| formula | system | theory | remark | initial-state part of the O 1s shift (relative to the substrate's own line) [eV] |
|---|---|---|---|---|
| silanol-terminated SiO$_{2}$ (α-cristobalite, (101) face) with 4.9 single ≡Si–OH sites per nm² | O atom (in C4H13N2O3Si; bonded to 2 O) of the adsorbed product of the step O-SiH(NMe2)2* + O3 → O-SiH(NMe2)(NMeCH2-OOOH)* (earlier: SiH(NMe2)3 binds at O-H and loses NMe2 as HNMe2), adsorbed at an areal density of 0.61/nm² | r2SCAN ΔSCF on r2SCAN+rVV10 geometries | its lab check passed, but had no case like this; the product may have lower forms | 3.07 |
| hydroxylated (0001) surface of hexagonal La$_{2}$O$_{3}$ with 10.0 OH groups per nm² | surface O atom (bonded to H and 3 La, and to Hf of the adsorbate; donating an H bond to N; 0.2 Å below the adsorbate-free surface's top heavy atom) beside the adsorbed product of the step O-Hf(NEtMe)3* + H2O → O-Hf(NEtMe)2(OH)* + HNEtMe (earlier: Hf(NEtMe)4 binds at O-H and loses NEtMe as HNEtMe), adsorbed at an areal density of 0.83/nm² | r2SCAN ΔSCF on r2SCAN+rVV10 geometries | its lab check passed, but had no case like this; one of several forms of this termination; the surface is metastable, as it has a lower form; the substrate's O line converged slowly; the product may have lower forms | 0.84 |